Simulation summary

Compound, Symmetry, System, Theory, Remark, ΔHf [eV atom⁻¹]
TiSiC2, #160, -, PET-OMat-S (machine-learned potential), -, -0.08
CaSnNP, #160, -, PET-OMAD-S (machine-learned potential), -, -0.39
Mo2Rh, #225, -, PBE, -, 0.75
HgZnTe2, #186, -, r²SCAN+SOC, -, -0.37
SrBaTi2O6, #38, -, vdW-DF-cx, -, -3.48
Mg3ZnSe4, #65, -, PBE, -, -1.02
CoZnO2, #166, C2/m starting geometry, PBE, -, -0.92
Cd2AsCl, P3m1, -, MACE-MPA-0 (machine-learned potential), -, -0.41
Zn5S3Te2, R3m, -, PBEsol+D3, doubtful: it includes the strain energy of another functional's geometry, -0.51
Tm6Fe6P17, #217, -, PBE, -, -0.64
YGa2N3, P-3m1, -, PET-MAD-S 1.6 (machine-learned potential), -, -0.69
NaCr3O2F6, P21/c, -, PBE+U, -, -2.83
Cs3NbO8, #121, -, LDA, doubtful: it includes the strain energy of another functional's geometry, -1.72
Sc6CdB2Sb, #123, -, PBEsol, -, -0.48
TaSi3C2Ge2, #156, -, MACE-MPA-0 (machine-learned potential), doubtful: it includes the strain energy of another functional's geometry, 0.15
HfNiSi2, #51, -, PBEsol, doubtful: it includes the strain energy of another functional's geometry, -0.55
MgGeSi2P4, #82, -, PBEsol, -, -0.15
In2GaAlS5O, #8, -, WC, doubtful: it includes the strain energy of another functional's geometry, -0.85
Ta2Be, #140, -, PBEsol, -, -0.15
RuNiSi4, #166, -, PBE, -, -0.33
Hf4CN3, C2/m, C2/m order with 42% unlike pairs, PET-OMAD-S (machine-learned potential), -, -1.76
PtPd2GaAl2, #65, -, PBE, -, -0.76
Ni4AgCuSn2, #160, -, PBEsol, -, -0.02
Mg2H2GeO5, #44, -, TPSS, doubtful: it includes the strain energy of another functional's geometry, -1.88